Computed values

Q: What does r²SCAN give for tetragonal CaBi₂O₆(100) surface (#136) (O termination above 2 O and CaBi₂)?
A: The surface energy is 0.74 J/m2.

Q: What does r²SCAN give for β-Na₂ThF₆(011̄1) surface (half a layer of F termination above F and F)?
A: The surface energy is 0.56 J/m2.

Task: estimate the HSE result for monoclinic La₂O(CN₂)₂(100) surface (#15) (N termination above C, from the bulk band edges).
Answer: ionization energy 7.25 eV

Task: estimate the r2SCAN with HSE06 band edges result for interstitial H in 10H-ZnS (P63mc).
Answer: zero phonon line (hole capture at charge -1) 1.73 eV, relaxation energy (hole capture at charge -1) 0.79 eV, mean phonon energy (hole capture at charge -1) 28 meV, lower bound on the Huang Rhys factor (hole capture at charge -1) 27.9, classical barrier to nonradiative capture (hole capture at charge -1) 0.28 eV and emission peak if radiative (hole capture at charge -1) 0.94 eV

Q: What does r2SCAN with HSE06 band edges give for a Cu vacancy in monoclinic Cu₂TiSe₃ (#12) (lattice site 4i, frac. coords [0.29, 0, 0.56])?
A: The transition level above valence band (0/-1) is 0.03 eV and the transition level below conduction band (0/-1) is 0.81 eV.

Q: What does r2SCAN+rVV10 with HSE06 band edges give for a Te antisite on the Al site in tetragonal BaAl₂Te₄ (#125) (2d position, fractional coordinates 0.75, 0.25, 0.5)?
A: The emission width at 300 K (hole capture at charge 0) is 0.38 eV.

Q: What does r2SCAN+rVV10 give for tetragonal FrAl(NH₂)₄ (#85)?
A: The volume is 10.5 Å³/atom.

Task: estimate the r2SCAN+rVV10 result for a configurationally random alloy of Ag₀.₆₅Cu₀.₃₅InTe₂ (#122).
Answer: mean nearest neighbour distances (Cu–Te) 2.58 Å and mean nearest neighbour distances (Ag–Te) 2.77 Å

Task: estimate the r2SCAN+rVV10 result for a dilute Al impurity in monoclinic BaAs₃ (#12) (remark: it replaces As).
Answer: heat of solution at saturation 1.26 eV and change of volume 4.2 Å³ per solute atom

Task: estimate the r2SCAN+rVV10 result for rhombohedral ZnSnSbAs(011̄2) surface (#160) (Zn termination above Sn).
Answer: work function 4.84 eV

Task: estimate the r2SCAN with HSE06 band edges result for Cl on the O site in cubic Sr(NO₃)₂ (#205).
Answer: unpaired electrons (charge +1) 0.00, unpaired electrons (charge 0) 1 and unpaired electrons (charge -1) 0.00

Task: estimate the r²SCAN result for a neutral Ca vacancy in hexagonal CaIn₂ (#194) (Ca-rich).
Answer: unrelaxed formation energy 1.96 eV

Task: estimate the r²SCAN result for a configurationally random alloy of Mg₀.₅Cd₀.₅CN₂ (#166).
Answer: formation energy -0.38 eV/atom

Q: What does r²SCAN give for cubic Y₃Ni₆Ga₂(100) surface (#229) (Y₄Ni₄ termination above 4 Ni and, on the other side, 4 Ni termination above Y)?
A: The mean surface energy is 1.63 J/m² and the mean tensile surface stress averaged over directions is 1.2 N/m.

Q: What does r2SCAN with HSE06 band edges give for Sc on the Zr site in NASICON-type RbZr₂(PO₄)₃ (remark: further charges may be stable)?
A: The emission width at 300 K (electron capture at charge 0) is 0.87 eV.

Task: estimate the r2SCAN+rVV10 with HSE06 band edges result for N on the S site in tetragonal Cu₂MoS₄ (#111) (growth conditions giving the lowest defect formation energy).
Answer: formation energy with Fermi level in mid gap 2.82 eV

Q: What does r2SCAN+rVV10 give for KSnP (P63mc)?
A: The calculated least direct gap with spin-orbit coupling is 1.26 eV.

Q: What does r2SCAN with HSE06 band edges give for Cl on O's site in epsilon-Bi2O3 (Pccn) (site 8e at 0.13 0.06 0.83)?
A: The transition level above valence band (+1/0) is 2.45 eV and the transition level below conduction band (+1/0) is 0.82 eV.

Q: What does r²SCAN give for rhombohedral SrCa₂V₂O₈(0001) surface (#148) (Ca termination above 3 O)?
A: The tensile surface stress averaged over directions is -0.2 N/m.

Task: estimate the r²SCAN result for chalcopyrite GaAlN₂(110) surface (GaAlN₂ termination above GaAlN₂).
Answer: filled surface states above valence top 0.32 eV, empty surface states below conduction bottom 0.36 eV and tensile surface stress averaged over directions -0.8 N/m

Task: estimate the r2SCAN+rVV10 result for orthorhombic Bi₂Se₃(101) surface (#62) (Se termination above Se, from the bulk band edges).
Answer: ionization energy 5.96 eV

Task: estimate the r²SCAN result for orthorhombic LaIn₂(011) surface (#74) (La termination above In).
Answer: tensile surface stress averaged over directions 0.9 N/m

Q: What does r²SCAN give for the (0001) surface of ScTiNi2Sn2 (R3m) (ending in Sn over Ni)?
A: The work function is 4.61 eV.

Q: What does HSE give for a H interstitial defect in beta-B₂O₃?
A: The transition level above valence band (+1/-1) is 5.30 eV and the transition level below conduction band (+1/-1) is 5.33 eV.